Calculated properties

RhBa3O6 [C2/m]
functional: HSE06
calculated smallest valence-to-conduction band separation at the same k-point: 1.59 eV

Al2Ba3P4 [C2/c]
functional: HSE06
calculated smallest valence-to-conduction band separation at the same k-point: 1.76 eV
calculated band gap including spin-orbit coupling: 1.76 eV